Simulation summary

[r²SCAN] L12 CuNi3, at 600 K: cubic-to-harmonic force ratio in percent at classical thermal displacements = 22, 4ph percentage of the scattering rate of heat-carrying modes = 24, percentage of lattice thermal conductivity from wave-like tunnelling = 3
[r2SCAN+U] Cr3Zn2O8 (space group P63mc), at 600 K: cubic-to-harmonic force ratio in percent at classical thermal displacements = 21, 4ph percentage of the scattering rate of heat-carrying modes = 11, percentage of lattice thermal conductivity from wave-like tunnelling = 19
[r²SCAN] ScY3O6 (space group Ia-3): frequency of the strongest IR mode = 352 cm⁻¹, integrated IR intensity (strongest peak) = 2611 km/mol, total integrated IR intensity = 9020 km/mol, highest longitudinal-optic (LO) polar mode frequency = 634 cm⁻¹
[r²SCAN] double perovskite WMgGdNaO6, at 300 K: a-axis lattice thermal conductivity = 4.1 W/(m·K), b-axis lattice thermal conductivity = 4.2 W/(m·K), lattice thermal conductivity along the c axis = 3.6 W/(m·K)
[r2SCAN with spin–orbit coupling] CdC7H2O6·3H2O (space group P1), holes: Seebeck coefficient α for a doping density of 1e+18/cm³ at 600 K = 765 μV K⁻¹, Seebeck coefficient α for a doping density of 1e+19/cm³ at 600 K = 567 μV K⁻¹, Seebeck coefficient α for a doping density of 1e+20/cm³ at 600 K = 369 μV K⁻¹, Seebeck coefficient α for a doping density of 1e+21/cm³ at 600 K = 172 μV K⁻¹
[r2SCAN with spin–orbit coupling] BaB2O4 (barium borate) (space group R-3c), electrons: largest ratio of power factor to scattering time at 300 K = 3.3 ×10¹⁰ W/(m K² s), largest ratio of power factor to scattering time at 600 K = 9.3 ×10¹⁰ W/(m K² s), largest ratio of power factor to scattering time at 900 K = 15 ×10¹⁰ W/(m K² s)
[r2SCAN+U and HSE06] InFeZn3O6 (space group R3m): highest longitudinal-optic (LO) polar mode frequency = 659 cm⁻¹
[r²SCAN] AgLa3SiSe7 (space group P63): mass-specific isochoric heat capacity at 298 K = 0.257 J/g·K